First-principles data

According to ωB97M-V//ωB97X-D3(BJ), the gas-phase reaction SiHFClI⁻ → SiHClI⁻ + F (remark: not checked against measurements) has a dissociation energy at 0 K of 4.58 eV.

At the ωB97M-V//ωB97X-D3(BJ) level, the gas-phase dissociation Ga(OEt)3⁺ → Ga(OEt)2⁺ + OEt (remark: not checked against measurements; a structure keeps a stray imaginary mode) shows a dissociation energy at 0 K of 1.56 eV.

According to ωB97M-V//ωB97X-D3(BJ), the gas-phase dissociation MnO2Cl⁺ → MnOCl⁺ (rearranged) + O (remark: not checked against measurements; unsure, as CCSD(T) disagrees; the double hybrid and the other functionals disagree; spin-contaminated; a ground state's spin is unsure) has a dissociation energy at 0 K of 1.81 eV.

At the ωB97M-V//ωB97X-D3(BJ) level, the gas-phase dissociation Si(NH2)(OMe)2⁺ → Si(NH2)(OMe) + OCH3⁺ (rearranged) (remark: not checked against measurements) shows a dissociation energy at 0 K of 4.07 eV.

At the ωB97M-V//ωB97X-D3(BJ) level, the gas-phase dissociation HfEtCl⁺ (rearranged) → HfCl⁺ + C2H5 (remark: not checked against measurements; spin-contaminated) shows a dissociation energy at 0 K of 3.22 eV.

At the ωB97M-V//ωB97X-D3(BJ) level, the gas-phase dissociation Rh(acac)(CO)⁻ → Rh(CO)⁻ + acac (acac: acetylacetonato) (remark: not checked against measurements) shows a dissociation energy at 0 K of 3.90 eV.

According to ωB97M-V//ωB97X-D3(BJ), the gas-phase dissociation W(C2H4)(CO)4⁻ → W(CO)4⁻ + C2H4 (remark: not checked against measurements) has a dissociation energy at 0 K of 1.52 eV.

According to ωB97M-V//ωB97X-D3(BJ), the gas-phase dissociation SnCl4(PH3)⁺ (in loosely held pieces) → SnCl4⁺ + PH3 (remark: not checked against measurements; DFT may falsely share the charge between the ion's pieces) has a dissociation energy at 0 K of 2.10 eV.

At the ωB97M-V//ωB97X-D3(BJ) level, bond cleavage in isolated SiS⁻ to give Si + S⁻ (remark: not checked against measurements) shows a dissociation energy at 0 K of 4.68 eV.

According to ωB97M-V//ωB97X-D3(BJ), the gas-phase dissociation Mg(SH)2⁻ → Mg(SH)⁻ + SH (remark: not checked against measurements) has a dissociation energy at 0 K of 2.95 eV.

At the ωB97M-V//ωB97X-D3(BJ) level, the gas-phase dissociation Si(NMe2)(OMe)2⁺ → Si(NMe2)(OMe) + OCH3⁺ (rearranged) (remark: not checked against measurements) shows a dissociation energy at 0 K of 4.23 eV.

At the ωB97M-V//ωB97X-D3(BJ) level, the gas-phase dissociation AlCl(NEtMe)⁺ (rearranged) → Al(NEtMe)⁺ + Cl (remark: not checked against measurements) shows a dissociation energy at 0 K of 4.35 eV.

At the ωB97M-V//ωB97X-D3(BJ) level, the gas-phase reaction SnF₂⁻ → SnF⁻ + F (remark: not checked against measurements) shows a dissociation energy at 0 K of 5.23 eV.

According to ωB97M-V//ωB97X-D3(BJ), the gas-phase dissociation MoBr3⁺ → MoBr2 + Br⁺ (remark: not checked against measurements) has a dissociation energy at 0 K of 6.06 eV.

According to ωB97M-V//ωB97X-D3(BJ), formation of the TiCl(NH₂)₂⁻ product ion from gas-phase TiCl(NH₂)₃⁻ by NH₂ loss (remark: not checked against measurements; unsure, as CCSD(T) disagrees; a ground state's spin is unsure) has a dissociation energy at 0 K of 3.82 eV.

According to ωB97M-V//ωB97X-D3(BJ), CO⁺ formation by elimination of neutral Pd(CO) from gas-phase Pd(CO)₂⁺ (remark: not checked against measurements) has a dissociation energy at 0 K of 7.27 eV.

At the ωB97M-V//ωB97X-D3(BJ) level, the gas-phase dissociation Ta(OMe)4⁺ → Ta(OMe)3⁺ + OCH3 (remark: not checked against measurements) shows a dissociation energy at 0 K of 5.02 eV.

At the ωB97M-V//ωB97X-D3(BJ) level, the gas-phase dissociation LaOF⁺ → LaO + F⁺ (remark: not checked against measurements) shows a dissociation energy at 0 K of 15.20 eV.

At the ωB97M-V//ωB97X-D3(BJ) level, Cl⁻ formation from gas-phase CoCl₂⁻ by neutral loss of CoCl (remark: not checked against measurements) shows a dissociation energy at 0 K of 3.11 eV.

At the ωB97M-V//ωB97X-D3(BJ) level, the gas-phase fragmentation of the loose ion–neutral complex HfF₄(OH₂)⁻ to F⁻ + HfF₃(OH₂) (remark: not checked against measurements) shows a dissociation energy at 0 K of 3.75 eV.

According to ωB97M-V//ωB97X-D3(BJ), the gas-phase dissociation TaHCl2⁺ → TaCl2⁺ + H (remark: not checked against measurements) has a dissociation energy at 0 K of 3.04 eV.

At the ωB97M-V//ωB97X-D3(BJ) level, the gas-phase dissociation Si(OEt)4⁺ → Si(OEt)3⁺ + OEt (remark: not checked against measurements; a structure keeps a stray imaginary mode) shows a dissociation energy at 0 K of 1.74 eV.

According to ωB97M-V//ωB97X-D3(BJ), bond cleavage in isolated LiBr⁻ to give Li + Br⁻ (remark: not checked against measurements) has a dissociation energy at 0 K of 1.44 eV.

According to ωB97M-V//ωB97X-D3(BJ), the gas-phase dissociation HfCl(OEt)⁻ → HfCl + OEt⁻ (remark: not checked against measurements) has a dissociation energy at 0 K of 4.42 eV.

At the ωB97M-V//ωB97X-D3(BJ) level, the gas-phase dissociation MoCp2(OMe)2⁺ → MoCp2(OMe)⁺ + OCH3 (remark: not checked against measurements) shows a dissociation energy at 0 K of 1.79 eV.

According to ωB97M-V//ωB97X-D3(BJ), the gas-phase dissociation SbH2(vinyl)⁻ → SbH(vinyl) + H⁻ (remark: not checked against measurements; the ion is at best metastable) has a dissociation energy at 0 K of 1.42 eV.

At the ωB97M-V//ωB97X-D3(BJ) level, the gas-phase dissociation Hf(NHMe)(OMe)3⁻ → Hf(OMe)3⁻ + NHMe (remark: not checked against measurements; the ion is at best metastable) shows a dissociation energy at 0 K of 3.19 eV.

According to ωB97M-V//ωB97X-D3(BJ), the gas-phase dissociation (SiMe2OMe)2O⁻ (in loosely held pieces) → CH3Si(O)(CH3)OSi(CH3)2OCH3 + CH3⁻ (parent molecule: 1,3-dimethoxytetramethyldisiloxane) (remark: not checked against measurements; the ion is at best metastable) has a dissociation energy at 0 K of 3.51 eV.

At the ωB97M-V//ωB97X-D3(BJ) level, CH₃ elimination from gaseous HNiPr₂⁺ yielding CH₃CHNHCH(CH₃)₂⁺ (parent molecule: diisopropylamine) (remark: not checked against measurements) shows a dissociation energy at 0 K of 0.77 eV.

At the ωB97M-V//ωB97X-D3(BJ) level, rearranged FeI₂(CO)₃⁺ → FeI(CO)₃⁺ + I (gas phase) (remark: not checked against measurements; a ground state's spin is unsure; spin-contaminated; lacks the spin-orbit correction) shows a dissociation energy at 0 K of 0.78 eV.

According to ωB97M-V//ωB97X-D3(BJ), the gas-phase reaction MoHF₅⁻ → MoF₅⁻ + H (remark: not checked against measurements) has a dissociation energy at 0 K of 1.54 eV.

At the ωB97M-V//ωB97X-D3(BJ) level, H⁻ formation from gas-phase MoH₂F⁻ by neutral loss of MoHF (remark: not checked against measurements) shows a dissociation energy at 0 K of 3.24 eV.